Simulation summary

r2SCAN+rVV10 gives HgAu$_2$O$_2$ (space group No. 15) a net spin moment of 0.00 μB/atom. r2SCAN gives RbGa3S5 (space group I212121) (remark: the crystal is unstable) an energy released on O$_2$ uptake of 4.22 eV per molecule. r2SCAN+rVV10 predicts that RuBr2Cl2 (space group Cmmm) has a formation energy of -0.59 eV/atom. PBE+U gives CrMoCl$_4$F$_2$ (space group No. 83) a net spin moment of 0.00 μB/atom. r2SCAN gives AcBO$_3$ (space group No. 62) a V/N of 13.5 Å³/atom. r2SCAN predicts that WRe$_2$B$_6$ (space group No. 63) has a rigidity modulus of 283 GPa and an E of 666 GPa. HSEsol gives K$_3$NaS$_2$ (space group No. 72) a calculated band-gap energy of 3.30 eV. r2SCAN+rVV10 gives CuScMoCl$_7$ (space group No. 2) a V/N of 22.6 Å³/atom. RPBE gives NaGaTi$_2$O$_6$ (space group No. 38) (compare: mixture) a RPBE equilibrium volume of 13.08 Å³/atom and a RPBE enthalpy of formation ΔH$_f$ at 0 K of -2.394 eV/atom. r2SCAN predicts that Cs$_4$CuO$_4$ (space group No. 215) has a formation energy of -0.98 eV/atom. r2SCAN+rVV10 predicts that Mg2ZrBr6 (space group P3m1) has an energy required to release solid Br of 2.14 eV/atom and a first-step mass loss due to Br release of 12.9 %. r2SCAN gives LaCu3Zn2 (space group P6/mmm) a formation energy of -0.22 eV/atom.